Simulation summary

* monoclinic C10H5Ag2N3O4 (Cc): r2SCAN+rVV10 electrons per atom (filled shells, Ag 4d) 9.8, band centre from the valence band top (filled shells, Ag 4d) -2.28 eV, electrons per atom (filled shells, C 2p) 2.3, band centre from the valence band top (filled shells, C 2p) -5.68 eV, electrons per atom (filled shells, O 2p) 4.7, band centre from the valence band top (filled shells, O 2p) -4.28 eV
* tetragonal TaCoAl2 (P4/mmm): r2SCAN elastic constant (C11) 322 GPa, elastic constant (C12) 86.9 GPa, elastic constant (C13) 112 GPa, elastic constant (C33) 264 GPa, elastic constant (C44) 140 GPa, elastic constant (C66) 83.7 GPa
* Cr2IrN (R3m): r2SCAN electrons per atom (filled shells, Cr 3d) 4.8, band centre from the Fermi level (filled shells, Cr 3d) -2.74 eV, electrons per atom (filled shells, Ir 5d) 7.9, band centre from the Fermi level (filled shells, Ir 5d) -3.59 eV, electrons per atom (filled shells, N 2p) 4.2, band centre from the Fermi level (filled shells, N 2p) -5.76 eV
* orthorhombic PbIn2Cl4 (Pbam): r2SCAN+rVV10 volume 31 Å³/atom
* tetragonal LaAuGa6 (P4/mmm): r2SCAN (remark: metallic, and in good metals electrons carry most of the heat) electronic thermal conductivity by Wiedemann Franz at 300 K 37 W/(m K), bulk over shear modulus 2.18, longitudinal sound speed 4.11 km/s, transverse sound speed 2.19 km/s, mean sound speed 2.45 km/s, Debye temperature 270 K, minimum lattice thermal conductivity 0.65 W/(m K)
* Sr3InTi2O9 (P-3m1): r2SCAN elastic constant (C11) 269 GPa, elastic constant (C12) 100 GPa, elastic constant (C13) 107 GPa, elastic constant (C33) 251 GPa, elastic constant (C44) 75.1 GPa, elastic constant (C14) -5.5 GPa
* tetragonal LaY2SnN (P4/mmm): r2SCAN states at the Fermi level 0.65 per eV per atom
* hexagonal Ti3PdPtIn3 (P-6): r2SCAN states at the Fermi level 0.39 per eV per atom
* SrY5In6 (Immm): r2SCAN plasma frequency 3.32 eV, rms Fermi velocity 4.90 ×10⁵ m/s, resistivity times mean free path 24.0 ×10⁻¹⁶ Ω m², lowest plasma frequency 3.29 eV, highest plasma frequency 3.35 eV, resistivity times mean free path along best axis 23.2 ×10⁻¹⁶ Ω m²
* rhombohedral CsLi2LaI6 (R-3): r2SCAN+rVV10 nearest neighbours (Li–I) 3.00 Å, nearest neighbours (La–I) 3.16 Å, nearest neighbours (Cs–I) 3.81 Å
* orthorhombic BaLaAuS3 (Pnma): r2SCAN+rVV10 elastic constant (C11) 89.4 GPa, elastic constant (C12) 27.0 GPa, elastic constant (C13) 35.1 GPa, elastic constant (C22) 113 GPa, elastic constant (C23) 42.1 GPa, elastic constant (C33) 75.3 GPa
* triclinic C16H6AuCuF10N2 (P1): r2SCAN+rVV10 shifted to the HSE06 gap onset of direct absorption at 1 per μm 3.73 eV, calculated onset above band gap 0.00 eV, onset of direct absorption at 10 per μm 3.84 eV, direct absorption at 589 nm 0.00 per μm, efficiency of an ideal solar cell 0.5 μm thick by direct absorption 0.5 %
* rhombohedral CsNiAsO4 (R-3): r2SCAN+U volume 17 Å³/atom
* orthorhombic Ag5Sb (Cmmm): r2SCAN field gradient Vzz (Sb) 4.80 ×10²¹ V/m², field gradient's asymmetry (Sb) 0.00, quadrupole coupling size (Sb) 63.0 MHz, highest NQR line (Sb) 18.9 MHz
* tetragonal Ru2WSi (P4/mmm): r2SCAN (remark: metallic, and in good metals electrons carry most of the heat) bulk over shear modulus 1.97, longitudinal sound speed 6.41 km/s, transverse sound speed 3.53 km/s, mean sound speed 3.93 km/s, Debye temperature 492 K, minimum lattice thermal conductivity 1.3 W/(m K)
* tetragonal Mg3Pd4Ga (I4/mmm): r2SCAN absorption of a small sphere in water (400 to 700 nm) 34 μm²/μm³, absorption of a small sphere in water (700 to 1350 nm) 3.0 μm²/μm³